Simulation summary

We ran r2SCAN on the (101̄4) Ba₃ZnO₄ surface (R3̄c) (Ba termination above O) and found that its surface formation energy is 0.68 J/m².

When Mo₂Se₃S (P6̄m2) is calculated with r2SCAN+rVV10, the distance between the nearest molybdenum and sulfur atoms is 2.43 angstrom and the distance between the nearest molybdenum and selenium atoms is 2.52 angstrom.

We ran r2SCAN with HSE06 band edges on a vacant oxygen site (Va_O) in La₂Zr₂O₇ (C2/m) (Wyck. 2c, x/a = 0, y/b = 0, z/c = 0.5) and found that its double donor level (2+/+) above Ev is 3.27 eV, its double donor level (2+/+) below Ec is 2.36 eV, its donor level (+/0) above Ev is 4.05 eV, its donor level (+/0) below Ec is 1.58 eV, its acceptor level (0/-) above Ev is 5.09 eV and its acceptor level (0/-) below Ec is 0.55 eV.

When a carbon–iron defect pair (C_O–Fe_Ga) in monoclinic Ga₂O₃ is calculated with HSE06 (remark: the host may rearrange around C_O–Fe_Ga(+5); C_O–Fe_Ga(+5) may not be converged), the complex binding energy for (C_O-Fe_Ga)⁵⁺ formed from C_O⁴⁺ + Fe_Ga⁺ (energy released on pairing) is 1.26 eV.

When the (111) PtIn₂ surface (Fm3̄m) (In termination above Pt) is calculated with r2SCAN, the surface formation energy is 0.87 J/m².

When a random mixed crystal of Ti₂In₀.₇₅Al₀.₂₅N (P6₃/mmc) is calculated with r2SCAN, the volume is 14.0 Å3/atom.

When a hafnium–oxygen divacancy (Va_Hf–Va_O) in monoclinic HfO₂ is calculated with r2SCAN, the triple acceptor level (2-/3-) above Ev is 4.30 eV.

We ran r2SCAN with HSE06 band edges on a beryllium-on-boron substitution (Be_B) in Zn₄B₆O₁₃ (I4̄3m) (at the defect's most favorable μ limit) (remark: further charges may be stable) and found that its formation energy for EF in the middle of the band gap is 0.82 eV.

When the (010) SnGeTe₂ surface (Pm) (a half layer of SnTe termination above GeTe, from the bulk band edges) is calculated with HSE06, the E_vac − E_VBM is 4.17 eV.

We ran r2SCAN on the (010) surface of Ca4MgS5 (Immm) (ending in Ca4MgS5 over Ca4MgS5) and found that its vertical relaxation of surface calcium (negative towards the centre of the slab) is -0.04 angstrom and its vertical relaxation of surface magnesium (negative towards the centre of the slab) is -0.32 angstrom.

We ran r2SCAN on the (111) rock-salt CeN surface (N termination above Ce and, on the other side, Ce termination above N) and found that its surface energy averaged over both terminations is 1.87 J/m² and its average isotropic surface stress (positive = tensile) is -2.1 N/m.

We ran r2SCAN+rVV10 with HSE06 band edges on Mn on Cd's site in RbCdCl3 (Pnma) and found that its number of singly occupied orbitals in the +2 charge state is 3, its number of singly occupied orbitals in the +1 charge state is 4 and its number of singly occupied orbitals in the 0 charge state is 5.

We ran r2SCAN on the (101) Nb₆MoMn surface (I4/mmm) (Nb termination above Mo) and found that its work function Φ is 4.03 eV.

When a gadolinium-on-zinc substitution (Gd_Zn) in Rb₂Zn₂AsP (P6̄m2) (Wyckoff 1c, x = 1/3, y = 2/3, z = 0) is calculated with r2SCAN+rVV10 with HSE06 band edges (remark: further charges may be stable; 4f levels left out), the donor level (+/0) above Ev is 0.76 eV and the donor level (+/0) below Ec is 0.42 eV.

When N on S's site in Ba2P2S6 (P21/c) (site 4e at 0.14 0.21 0.96) is calculated with HSE06, the donor level (+/0) above Ev is 1.00 eV, the donor level (+/0) below Ec is 3.30 eV, the acceptor level (0/-) above Ev is 1.32 eV and the acceptor level (0/-) below Ec is 2.98 eV.

When a nickel-on-strontium substitution (Ni_Sr) in β-SrCN₂ (at the defect's most favorable μ limit) is calculated with r2SCAN with HSE06 band edges, the formation energy for EF in the middle of the band gap is 3.70 eV.